DFT results

formula & space group & system & functional & remark & specific surface energy [J/m²] \\
\hline
ZrVTc2 & Fm-3m & (211) surface & r2SCAN & - & 2.7 \\
Gd2C & R-3m & (0001) surface & r2SCAN+rVV10 & - & 0.8 \\
In2LiPSe2 & I-4m2 & (001) face & r2SCAN+rVV10 & - & 0.5 \\
Hf3Si & P42/n & (111) surface & r2SCAN & - & 2.2 \\
Ga5Li & P6/mmm & (20-21) face & r2SCAN+rVV10 & perhaps lowered by a distortion & 0.2 \\
RuHg3Mg8S12 & P1 & (001) face, another cut of the same face & r2SCAN & - & 0.5 \\
Zn6Pt4La & P-6m2 & (11-22) face & r2SCAN & - & 1.3 \\
Bi4P2Te3 & P-3m1 & (0001) face & r2SCAN+rVV10 & - & 0.2 \\
SnHgCu2TeSe3 & Cm & (110) face & r2SCAN & - & 0.3 \\
Pd4SrTe2 & P42/mnm & (110) face & r2SCAN & - & 0.8 \\
α-ZnK2Br4 & - & (10-1) face & r2SCAN+rVV10 & - & 0.2 \\
BiSc2Te & Pbcm & (010) face & r2SCAN+rVV10 & - & 0.9 \\
SnCu2Li & P63/mmc & (10-11) face & PBEsol & - & 1.2 \\
Sc4GeS2 & Cmcm & (130) face & r2SCAN & - & 0.9 \\
Zn11Ca & I41/amd & (310) face & r2SCAN & - & 1.1 \\
Cu4BaGe2 & R-3m & (10-17) face & r2SCAN & - & 0.9 \\
güggenite (MgCu2O3) & - & (021) face & r2SCAN+rVV10 & - & 1.1 \\
Zr6AlN3 & P21/m & (20-1) face & r2SCAN & - & 1.5 \\
chalcopyrite BeSiN2 & I-42d & (110) face & r2SCAN & - & 2.7 \\
In3Pd12Ta & P4/mmm & (114) face & r2SCAN & - & 1.5 \\
Hf6CN & P-31c & (11-22) face & r2SCAN & - & 2.1 \\
WVHf & Imma & (101) face & r2SCAN & - & 2.8 \\
Ga15SbN16 & Im-3m & (411) face & r2SCAN & perhaps lowered by a distortion & 0.7 \\
AcSi2 & I41/amd & (112) surface & r2SCAN & - & 0.7 \\
Cd2Ge2SbAs3 & C2 & (31-1) surface & r2SCAN+rVV10 & - & 0.7 \\
AlBaF5 & P212121 & (110) face & r2SCAN & - & 0.4 \\
Zr2GaC & P63/mmc & (10-11) surface & r2SCAN & - & 1.9 \\
Zr2N & P42/mnm & (110) face & r2SCAN+rVV10 & - & 2.4 \\
Sr2GaRuO6 & C2/m & (111) surface & r2SCAN & - & 1.3 \\
Ti6VO12 & R-3 & (0001) surface & r2SCAN & - & 1.0 \\
Nb3Mo7 & C2/m & (101) surface & r2SCAN+rVV10 & - & 3.2 \\
LiBC & P63/mmc & (0001) face & r2SCAN+rVV10 & - & 1.4 \\